Calculated properties

rev-vdW-DF2 gives an ordered monolayer of the sulfonic acid C10H5F17O3S (R-SO3H → RSO3* + H*, R = 1H,1H,2H,2H-perfluorodecyl, H* on a surface anion) on uncoated rutile-phase TiO2(110) (grafting density 3.49 molecules/nm², 2 per simulation cell) (remark: sensitive to the slab's thickness) a number of gauche bonds in the tails of 0 per cell, a mean number of bonds to the surface of 1.5 per molecule and a mean bond length from the molecule's O to the surface's Ti of 2.05 Å.
rev-vdW-DF2 predicts that an ordered monolayer of the alcohol C8H18O (R-OH → RO* + ½ H2, R = octyl) on adsorbate-free Ir(111) surface (grafting density 5.24 molecules/nm², 1 per simulation cell) has a number of gauche bonds in the tails of 0 per cell, a mean number of bonds to the surface of 1 per molecule and a bond length from the molecule's O to the surface's Ir of 2.01 Å.
rev-vdW-DF2 predicts that an ordered monolayer of the phosphonic acid C18H39O3P (R-PO(OH)2 → RPO3* + H2, R = octadecyl) on adsorbate-free Ni(111) surface (grafting density 4.81 molecules/nm², 1 per simulation cell) has a number of gauche bonds in the tails of 0 per cell, a mean number of bonds to the surface of 4 per molecule and a mean bond length from the molecule's O to the surface's Ni of 1.98 Å.
rev-vdW-DF2 predicts that an ordered monolayer of the thiol C11H24OS (R-SH → RS* + H*, R = 11-hydroxyundecyl, H* on a surface anion) on adsorbate-free AlN(10-10) (grafting density 3.24 molecules/nm², 1 per simulation cell) has a number of gauche bonds in the tails of 0 per cell, a mean number of bonds to the surface of 2 per molecule and a mean bond length from the molecule's S to the surface's Al of 2.49 Å.
rev-vdW-DF2 predicts that an ordered monolayer of the thiol C18H38S (R-SH → RS* + ½ H2, R = octadecyl) on adsorbate-free Al(111) surface (grafting density 4.15 molecules/nm², 2 per simulation cell) has a number of gauche bonds in the tails of 0 per cell, a mean number of bonds to the surface of 2 per molecule and a mean bond length from the molecule's S to the surface's Al of 2.45 Å.
rev-vdW-DF2 gives an ordered monolayer of the phosphonic acid C11H26NO3P (R-PO(OH)2 → RPO3H* + ½ H2, R = 11-aminoundecyl) on bare Ag(111) (4.63 molecules per nm², 1 per cell) a number of gauche bonds in the tails of 0 per cell, a mean number of bonds to the surface of 3 per molecule and a mean bond length from the molecule's O to the surface's Ag of 2.40 Å.
rev-vdW-DF2 predicts that an ordered monolayer of the phosphonic acid C10H6F17O3P (R-PO(OH)2 → RPO3* + H2, R = 1H,1H,2H,2H-perfluorodecyl) on adsorbate-free Au(111) surface (grafting density 2.29 molecules/nm², 1 per simulation cell) (remark: without the herringbone reconstruction) has a number of gauche bonds in the tails of 0 per cell, a mean number of bonds to the surface of 3 per molecule and a mean bond length from the molecule's O to the surface's Au of 2.15 Å.